Calculated properties

| crystal | symmetry | theory | bulk modulus [GPa] |
|---|---|---|---|
| monoclinic ordered CuNiZn2Si0.5Ge0.5 | P2/m, No. 10 | PBEsol | 132 |
| monoclinic Cd5Hg7S12 | Pm, No. 6 | Stillinger-Weber (force field) | 65 |